Calculated properties

Ti₃CoIr₂Al₆ [Cmmm, no. 65], at 10 GPa | OFR2 | density of states within about 0.4 eV of the Fermi level 0.612 states/eV per atom
ordered CGe₃.₅Si₁.₅ [P3m1, no. 156] | DFT (PBEsol) | density of states within about 0.4 eV of the Fermi level 0.157 states/eV per atom | shear modulus (Hill average) 48.77 GPa | Young's modulus (Hill average) 123.7 GPa | elastic constant C11 139.8 GPa | elastic constant C12 65.30 GPa | elastic constant C13 42.59 GPa
SrPdAuSiGe [C2, no. 5] | vdW-DF | density of states within about 0.4 eV of the Fermi level 0.437 states/eV per atom
LaCo₃Cu₂ [P6/mmm, no. 191] | DFT (PBEsol) | density of states within about 0.4 eV of the Fermi level 0.937 states/eV per atom | spin polarisation near the Fermi level -55.12 % | largest spin moment on one atom 1.324 μB
LaY₅Cl₆ [Cm, no. 8] | DFT-LDA | density of states within about 0.4 eV of the Fermi level 1.033 states/eV per atom
rock-salt titanium monocarbide | WC | density of states within about 0.4 eV of the Fermi level 0.162 states/eV per atom
gold [Fm3̄m, no. 225] | WC+SOC | density of states within about 0.4 eV of the Fermi level 0.302 states/eV per atom
VCrB [Ima2, no. 46] | DFT (PBEsol) | density of states within about 0.4 eV of the Fermi level 0.662 states/eV per atom | highest zone-centre vibration of the computed cell 663.8 cm⁻¹
Ca5NbO6 [C2/m], +2.4% uniaxial strain along [100], other dimensions held | HSE06 hybrid DFT (remark: doubtful: the cells may be in different spin or electronic states, so their differences needn't come from the stated change) | density of states within about 0.4 eV of the Fermi level 0.276 states/eV per atom | energy relative to the unstrained cell 21.84 meV/atom | uniaxial stress, positive in tension 4.133 GPa
MgAgF₄ [P2₁/c, no. 14] | MS1 | density of states within about 0.4 eV of the Fermi level 0.301 states/eV per atom
Pb2SiGe5 [Cm] | HSE06 hybrid DFT | density of states within about 0.4 eV of the Fermi level 0.081 states/eV per atom | energy of mixing from PbSi3 and PbGe3 in the C2/m structure 7.350 meV/atom
Ba₆SrCa₂Zn₃ [Cmm2, no. 35] | r2SCAN+rVV10 | density of states within about 0.4 eV of the Fermi level 1.109 states/eV per atom
LaYCo₂ [Amm2, no. 38] | HSE06 hybrid DFT | density of states within about 0.4 eV of the Fermi level 0.564 states/eV per atom | spin polarisation near the Fermi level -11.08 % | highest zone-centre vibration of the computed cell 317.1 cm⁻¹ | largest spin moment on one atom 1.752 μB | energy of mixing from LaCo and YCo in the P63/mmc structure 19.32 meV/atom
PrCu₂B₂ [Fmmm, no. 69] | r2SCAN meta-GGA | density of states within about 0.4 eV of the Fermi level 0.675 states/eV per atom | spin polarisation near the Fermi level 53.30 % | largest spin moment on one atom 1.870 μB
AlIn₃N₂PAs [Cm, no. 8] | DFT (PBEsol) | density of states within about 0.4 eV of the Fermi level 0.122 states/eV per atom | highest zone-centre vibration of the computed cell 665.3 cm⁻¹ | energy of mixing from In4N2PAs and Al4N2PAs in the Cm structure -35.84 meV/atom
ordered SnSe₁.₅Te₀.₅ [P6̄m2, no. 187] | rMS-RPBEl (remark: doubtful) | density of states within about 0.4 eV of the Fermi level 0.430 states/eV per atom
Sn₃MoS₆Se₂ [P3m1, no. 156] | r2SCAN+rVV10 | density of states within about 0.4 eV of the Fermi level 0.208 states/eV per atom
YHgGa₂Al [F222, no. 22] | r2SCAN+D3(BJ)-ATM | density of states within about 0.4 eV of the Fermi level 0.340 states/eV per atom
Ca3LaFe4C4 [I4mm], -0.5% biaxial strain in the (100) plane | r2SCAN+SOC | density of states within about 0.4 eV of the Fermi level 0.713 states/eV per atom | energy relative to the unstrained cell 0.478 meV/atom | mean in-plane stress, positive in tension -0.923 GPa
NbCr₂ [I4₁/amd, no. 141] | DFT (PBEsol) | density of states within about 0.4 eV of the Fermi level 1.131 states/eV per atom | highest zone-centre vibration of the computed cell 416.3 cm⁻¹
ZrIBr₂ [Ama2, no. 40] | r2SCAN+D3(BJ) | density of states within about 0.4 eV of the Fermi level 0.549 states/eV per atom
CaNi₂Sn₂O₇ [I4/mmm, no. 139] | PBEsol+SOC (remark: not the ground state) | density of states within about 0.4 eV of the Fermi level 0.160 states/eV per atom | largest spin moment on one atom 1.462 μB | largest orbital moment on one atom, in size 0.149 μB
FeNi₂Te₃ [R3̄c, no. 167] | DFT-LDA | density of states within about 0.4 eV of the Fermi level 1.015 states/eV per atom | spin polarisation near the Fermi level -32.33 % | largest spin moment on one atom 1.948 μB
WTiSiGe₃ [C2, no. 5] | HSE06 hybrid DFT | density of states within about 0.4 eV of the Fermi level 0.256 states/eV per atom